Computed values

Crystal & Space group & System & Functional & Remark & ω_max(Γ) [1/cm] \\
\hline
Li2BeSiTe4 & I-4 & - & r2SCAN+D3(BJ)-ATM & without LO-TO splitting & 445 \\
In3BAsSb3 & Pm & - & DFT (PBEsol) & without LO-TO splitting & 453 \\
NiCuSn & I4/mmm & - & DFT-LDA & without LO-TO splitting & 245 \\
Si7C & Amm2 & +3.38% shear strain between [100] and [001] & Tersoff (force field) & without LO-TO splitting & 791 \\
BiAlTe3 & P2_1/m & - & r2SCAN meta-GGA & without LO-TO splitting & 390 \\
TiW2MoSi8 & Pmmm & - & PET-OMat-S (machine-learned potential) & without LO-TO splitting & 421 \\
Cu8Ga & I4/mmm & on the lattice of Pd8Ga & r2SCAN meta-GGA & without LO-TO splitting & 117 \\
HgZn7S6Se2 & P3m1 & - & DFT (PBEsol) & without LO-TO splitting & 335 \\
Ti4GePN2 & P-6m2 & - & PET-OMat-S (machine-learned potential) & without LO-TO splitting & 537 \\
CdInAlO4 & Imma & - & DFT (PBEsol) & without LO-TO splitting & 648 \\
RhPtAl2 & P4/mmm & - & optPBE-vdW & without LO-TO splitting & 307 \\
hR24-tungsten triboride & R-3m & - & DFT (PBEsol) & without LO-TO splitting & 980 \\
TiV2MoO6 & R3 & -1.2% biaxial strain in the (11-20) plane & DFT (PBEsol) & without LO-TO splitting & 643 \\
As2OSeS & P1 & - & HSE06 hybrid DFT & without LO-TO splitting & 782 \\
NiAs-type RhBi & - & - & DFT (PBEsol) & without LO-TO splitting & 204 \\
Sc3SnTe2 & Immm & - & HSE06 hybrid DFT & without LO-TO splitting & 221 \\
Ba2IrZnN & P4/mmm & +2% uniaxial strain along [110] & MACE-MPA-0 (machine-learned potential) & without LO-TO splitting & 454 \\
C4F12P2 & P-1 & at 1.5 GPa & r2SCAN+D3(BJ) & without LO-TO splitting & 1194 \\
HfGe2TiO8 & Imm2 & - & DFT (PBEsol) & without LO-TO splitting & 823 \\
RbNaMg2Sb2 & P4mm & - & SG4 & without LO-TO splitting & 270 \\
Ge5SSe2Te2 & R3m & +1% biaxial strain in the (0001) plane & DFT (PBEsol) & without LO-TO splitting & 223 \\
Rh3PtAl4 & Pmmm & - & HSE06 hybrid DFT & without LO-TO splitting & 337 \\
B3GaSb4 & P3m1 & - & r2SCAN meta-GGA & without LO-TO splitting & 587 \\
Ba2AuAs & Fm-3m & - & vdW-DF & without LO-TO splitting & 98 \\